[r²SCAN] zircon-type ThGeO4(110) slab, 2 O termination above ThGe: outward shift δz of outer O atoms with respect to mid-slab = 0.02 angstrom
[r²SCAN] YHf2Sn (Cmcm), (001) surface, ending in YHf2Sn over YHf2Sn: outward shift δz of outer Y atoms with respect to mid-slab = -0.06 angstrom, outward shift δz of outer Hf atoms with respect to mid-slab = -0.09 angstrom, outward shift δz of outer Sn atoms with respect to mid-slab = 0.00 angstrom